First-principles data

formula  space group  system  theory  remark  result  measured
FeZrF$_{6}$  P$\bar{1}$  -  r²SCAN+U  -  G 14 GPa; modulus of elasticity 27 GPa  -
YHf$_{2}$N$_{3}$  P$\bar{3}$m1  dilute Ru impurity  r2SCAN  -  dissolution energy of ruthenium 2.96 eV; Ru solution enthalpy at saturation 3.08 eV; ΔV per Ru atom -3.1 Å^3  -
Magnéli phase V$_{4}$O$_{7}$  -  -  r²SCAN+U+rVV10  -  magnetization M 0.55 Bohr magnetons per atom  -
SrMn$_{4}$O$_{8}$  I4/m  -  r2SCAN  -  mean atomic volume 10.5 Å3/atom  -
Ca3Cu2Sn2P4  P-3m1  -  r²SCAN+rVV10  -  calculated electronic band gap 0.00 eV  -
MgGa2SiN4  I-42m  -  a search for surface states (r²SCAN)  may differ on a face or cut of like energy  calculated extension of empty surface states into the gap from the conduction band edge 0.33 eV; calculated energy by which filled surface states extend into the bandgap 0.45 eV; calculated part of the energy gap E$_{g}$ taken up by surface states 0.78 eV  -
ScZr4N5  I4/m  (001) surface  the study of adsorption in HSE06+D4 (starting from r²SCAN's structures)  -  CO adsorption energy (HSE06+D4) -1.00 eV  -
Ag$_{2}$Al$_{13}$  P$\bar{1}$  -  r2SCAN  -  ρ$_{calc}$ 3.87 g/cm³; decomposition energy (negative if stable) 38 meV/atom; cohesive energy (E$_{coh}$) 3.47 eV per atom; D(E$_{F}$) 0.35 per eV per atom  -
Th$_{2}$Sb$_{3}$Se  P4mm  -  r²SCAN+rVV10  -  ρ$_{calc}$ 8.93 g/cm³; decomposition energy (negative if stable) -14 meV/atom; cohesive energy (E$_{coh}$) 5.19 eV per atom; D(E$_{F}$) 0.21 per eV per atom  -
LuPdGa  Pnma  -  r2SCAN  -  E$_{form}$ -0.92 eV per atom  -
W$_{2}$Co$_{21}$B$_{6}$  Fm$\bar{3}$m  -  r2SCAN  -  incompressibility 251 GPa  -
Sr$_{4}$Hf$_{3}$SnO$_{12}$  P$\bar{1}$  neutral vacant hafnium site (VHf), hafnium-rich environment  r2SCAN  -  formation energy E$_{f}$ 16.59 eV  -
Mg$_{2}$Ag$_{6}$Ga  P$\bar{6}$2m  -  r²SCAN+rVV10  -  incompressibility 92 GPa  -
CsZnInSe$_{3}$(132) surface  Cmcm  -  r²SCAN+rVV10  -  surface energy 0.41 J/m2  -
La8Sc7MoO24  P-1  -  HSE06  -  ρ$_{calc}$ 5.97 g/cm³; decomposition energy (negative if stable) 7 meV/atom  -
MgNi$_{4}$O$_{8}$  R$\bar{3}$m  -  r2SCAN  -  mean atomic volume 10.3 Å3/atom  -
Fe$_{2}$Be  I4/mcm  -  r2SCAN  -  incompressibility 154 GPa  -
Y$_{2}$Ir$_{3}$Si$_{4}$  Cmce  -  r2SCAN  -  magnetization M 0.00 Bohr magnetons per atom  -
PtAs  P$\bar{3}$m1  interstitial oxygen atom ($\mathrm{O_{i}}$)  r2SCAN  with the framework broken  E$_{bind}$ (single O interstitial) 0.41 eV  -
Zr3Si  P42/n  -  r²SCAN+rVV10  -  E$_{form}$ -0.61 eV per atom  formation enthalpy = -52 kcal/mol (single crystal, 298.15 K)
Sr$_{3}$Al$_{2}$As$_{4}$  C2/c  -  HSE06  -  calculated min. direct gap 1.80 eV; calculated energy gap including spin-orbit interaction 1.77 eV  -
Sr$_{32}$V$_{7}$MoN$_{32}$  P1  -  HSE06  -  calculated electronic band gap 0.50 eV  -
VCr(211) surface  Pm$\bar{3}$m  -  r2SCAN  -  surface energy 2.82 J/m2  -
osarsite (OsAsS)  P2$_{1}$/c  (010) surface plane  r²SCAN+rVV10  -  VBM depth below vacuum 5.14 eV  -
Sc$_{2}$TeSe$_{2}$  Immm  -  HSE06  -  calculated electronic band gap 1.33 eV  -
ordered TiSn$_{0.25}$Si$_{1.75}$  P$\bar{1}$  -  r2SCAN  -  E$_{form}$ -0.42 eV per atom  -
rock-salt MnN  -  dilute S impurity  r2SCAN  -  solution energy of S on the N site 0.84 eV; ΔH$_{sol}$(S on N site) at saturation 2.50 eV; change in supercell volume on replacing one nitrogen atom with sulfur 12.9 Å^3  -
Co$_{10}$Ge$_{3}$O$_{16}$  R$\bar{3}$m  -  r²SCAN+U  -  incompressibility 182 GPa  -
Sr$_{3}$LaV$_{3}$O$_{10}$  P4/mmm  -  r2SCAN  -  E$_{form}$ -3.12 eV per atom  -
MgV2O6  P-1  -  r2SCAN  -  magnetization M 0.00 Bohr magnetons per atom  -
TbSb$_{3}$Se$_{6}$  P2$_{1}$/m  interstitial hydrogen atom ($\mathrm{H_{i}}$)  r²SCAN+rVV10, against HSE06's band edges  4f levels left out  depth of the deepest CTL from the closest band edge 0.50 eV; donor CTL below the CB minimum 0.50 eV; E$_{A}$ − E$_{V}$ 0.52 eV  -
FeNi2  I41/amd  (114) surface  r2SCAN  -  surface energy 2.39 J/m2  -